With GFN1-xTB (tight binding), we obtain for GeSi₂ (#12) (+1.2% [100] uniaxial strain) an energy relative to the unstrained cell of 1.253 meV/atom and a uniaxial stress, positive in tension of 1.466 GPa.
Calculations on ordered Ge₀.₂Si₀.₈C (#119) (biaxial ε∥ = +1.6%, (001) plane) with DFT (PBE) yield an energy relative to the unstrained cell of 6.653 meV/atom and a mean in-plane stress, positive in tension of 6.177 GPa.
Calculations on Li₃Cd (#225) (uniaxial strain ∥ [111]: +1.5%, transverse dimensions constant) with DFT (PBEsol) yield an energy relative to the unstrained cell of 0.313 meV/atom and a uniaxial stress, positive in tension of 0.651 GPa.
Calculations on SnSi₅Ge₆ (#25) (-0.5% [100] uniaxial strain) with GFN1-xTB (tight binding) yield an energy relative to the unstrained cell of 0.173 meV/atom and a uniaxial stress, positive in tension of -0.481 GPa.
With DFT (PBEsol), we obtain for In₄Al₂P₃As₃ (#25) (biaxial ε∥ = -3%, (001) plane) an energy relative to the unstrained cell of 13.72 meV/atom and a mean in-plane stress, positive in tension of -3.019 GPa.
With PET-OMat-S (machine-learned potential), we obtain for PbZrO₃ (#38) (-0.75% [010] uniaxial strain) an energy relative to the unstrained cell of 0.424 meV/atom and a uniaxial stress, positive in tension of -1.240 GPa.
With r2SCAN meta-GGA, we obtain for SnPbGe₂ (#115) (biaxial ε∥ = -1.5%, (110) plane) an energy relative to the unstrained cell of 3.489 meV/atom and a mean in-plane stress, positive in tension of -1.238 GPa.
Calculations on MgBi₂TiO₆ (#146) (biaxial ε∥ = +1.6%, (0001) plane) with DFT-LDA yield an energy relative to the unstrained cell of 5.708 meV/atom and a mean in-plane stress, positive in tension of 5.008 GPa.
With PET-MAD-S 1.6 (machine-learned potential), we obtain for ordered Hf₀.₆Zr₀.₄N (#12) (uniaxial strain ∥ [100]: -3%, transverse dimensions constant) an energy relative to the unstrained cell of 12.35 meV/atom and a uniaxial stress, positive in tension of -11.37 GPa.
With PET-OMAD-S (machine-learned potential), we obtain for In2BAs3 (P3m1) (+1% biaxial strain in the (0001) plane) an energy relative to the unstrained cell of 1.584 meV/atom and a mean in-plane stress, positive in tension of 1.085 GPa.
Calculations on In₃PAs₂ (#156) (-1% [0001] uniaxial strain) with DFT (PBE) yield an energy relative to the unstrained cell of 0.802 meV/atom and a uniaxial stress, positive in tension of -0.859 GPa.
Calculations on Sc₂In₂Al₃N₇ (#160) (biaxial ε∥ = -1%, (0001) plane) with CHGNet 0.3.0 (machine-learned potential) yield an energy relative to the unstrained cell of 2.518 meV/atom and a mean in-plane stress, positive in tension of -3.718 GPa.
Calculations on Sb₂Se₂Te (#166) (biaxial ε∥ = +1%, (0001) plane) with r²SCAN+rVV10 yield an energy relative to the unstrained cell of 1.502 meV/atom and a mean in-plane stress, positive in tension of 0.846 GPa.
With DFT (PBEsol), we obtain for Cu₂O (#224) (biaxial ε∥ = +0.75%, (001) plane) an energy relative to the unstrained cell of 0.175 meV/atom and a mean in-plane stress, positive in tension of 0.318 GPa.
Calculations on rutile FeF₂ (+2% [100] uniaxial strain) with PET-OMat-S (machine-learned potential) yield an energy relative to the unstrained cell of 0.753 meV/atom and a uniaxial stress, positive in tension of 0.967 GPa.
With GFN1-xTB (tight binding), we obtain for InGa₃N₃As (#156) (uniaxial strain ∥ [0001]: +2.4%, transverse dimensions constant) an energy relative to the unstrained cell of 4.289 meV/atom and a uniaxial stress, positive in tension of 3.416 GPa.